(0001) Pt3Sc5 surface [P63/mcm]
functional: r2SCAN meta-GGA
γ_surf: 1.19 J m⁻²

(10-14) dolomite-type B2CaO6Sn surface
functional: r2SCAN meta-GGA
γ_surf: 0.94 J m⁻²